First-principles data

r2SCAN predicts that Pd4Sn3Ge (Pm) has an elastic constant (C46) of 3.2 GPa. r2SCAN predicts that Ba3Rh(CN)3 (P63/m) has an elastic constant (C11) of 90.5 GPa, an elastic constant (C12) of 49.8 GPa, an elastic constant (C13) of 20.4 GPa, an elastic constant (C33) of 110 GPa and an elastic constant (C44) of 15.4 GPa. r2SCAN predicts that Fe3S (I-4) has an elastic constant (C16) of 8.1 GPa. r2SCAN+U gives Rb2MnV2O7 (P42/mnm) an elastic constant (C11) of 61.7 GPa, an elastic constant (C12) of 37.0 GPa, an elastic constant (C13) of 22.8 GPa, an elastic constant (C33) of 52.2 GPa, an elastic constant (C44) of 15.0 GPa and an elastic constant (C66) of 21.1 GPa. r2SCAN+rVV10 predicts that BaWS4 (P21/c) has an elastic constant (C44) of 7.2 GPa, an elastic constant (C55) of 7.2 GPa, an elastic constant (C66) of 9.8 GPa, an elastic constant (C15) of -2.3 GPa, an elastic constant (C25) of -2.7 GPa and an elastic constant (C35) of -2.9 GPa. r2SCAN+rVV10 predicts that Au3In2Bi2 (C2/m) has an elastic constant (C44) of 22.8 GPa, an elastic constant (C55) of 8.5 GPa, an elastic constant (C66) of 24.6 GPa, an elastic constant (C15) of 7.4 GPa, an elastic constant (C25) of -4.4 GPa and an elastic constant (C35) of 3.8 GPa. r2SCAN+rVV10 gives trifluorophenylboronic acid (P-1) an elastic constant (C45) of -3.2 GPa, an elastic constant (C46) of -0.5 GPa and an elastic constant (C56) of -2.2 GPa. r2SCAN predicts that Ca2MgMnSe4 (P2/m) has an elastic constant (C44) of 35.1 GPa, an elastic constant (C55) of 36.7 GPa, an elastic constant (C66) of 36.9 GPa, an elastic constant (C15) of -1.2 GPa, an elastic constant (C25) of 0.2 GPa and an elastic constant (C35) of 1.2 GPa.